DFT results

Crystal	Space group	Theory	Average interband contribution to Im(ε) in the 800–2500 nm range
AgPdSe<sub>4</sub>	P2/c, no. 13	r2SCAN	9.3